Simulation summary

HSEsol gives As₂Cu₃O₈ (space group P-1, No. 2) (remark: not the ground state) a net magnetization of 0.23 μ_B/atom.
DFT (PBEsol) predicts that AgAl₂CuNi₄ (space group Cmmm, No. 65) has a volume per atom of 11.9 A^3/atom.
r²SCAN+D3(BJ)-ATM gives Ba2SrTiSn2O9 (space group P-3m1) a static εr of 33.9.
r2SCAN meta-GGA gives AlAsIn₂Sb₄ (space group Pm, No. 6) a formation energy per atom of -0.07 eV/atom.
HSE06 hybrid DFT predicts that BaF₆VZn (space group P312, No. 149) has a formation energy per atom of -3.26 eV/atom.
DFT (PBEsol) predicts that GeO₄Si (space group Cm, No. 8) has a volume per atom of 16.4 A^3/atom.
DFT (PBEsol) gives BaCsP (space group P4/nmm, No. 129) a calculated minimum direct band gap of 1.035 eV.
DFT (PBEsol) predicts that GeMgO₆Sc₂ (space group R-3, No. 148) (remark: without LO-TO splitting) has a highest optical phonon frequency at Γ of 685 cm^-1.
DFT (PBEsol) predicts that AgCuAlIn3 (space group I212121) has a volume per atom of 20.7 A^3/atom.
PET-MAD-S 1.6+D3(BJ) (machine-learned potential) predicts that RbKO2 (space group C2/c) (+2.25% uniaxial strain along [001]) (remark: without LO-TO splitting) has a highest optical phonon frequency at Γ of 877 cm^-1.
r2SCAN meta-GGA gives AgCoCuTi (space group P4mm, No. 99) a formation energy per atom of 0.04 eV/atom.
BLYP gives Cs₃PS₃ (space group R3m, No. 160) (+1.5% uniaxial strain along [1-100]) (remark: doubtful: it relaxed to a cell whose proportions differ from the given one's by over 8%) a strain energy Es of 0.027 meV atom⁻¹ and a longitudinal stress in uniaxial tension (+) or compression (−) of 0.053 GPa.